Calculated properties

Cl substituting for Ni at the coincidence interface of Si-terminated NiSi2(111) with O-terminated α-quartz SiO2(0001) (minimum-energy site, areal solute density 1/0.88 nm⁻², commensurate 7:4 surface cells, θ = 19.1°, ε(SiO2) = 2.4%, 2.4%) was studied in r2SCAN (remark: an idealized interface, with no sites tried inside the SiO2; the partner has distorted), where its shortest Cl-Si distance from the solute equals 2.07 Å, its shortest Cl-O distance from the solute equals 2.76 Å, its Bader charge of the chlorine solute equals -0.81 e and its Voronoi volume VV of solute Cl equals 19.2 Å^3.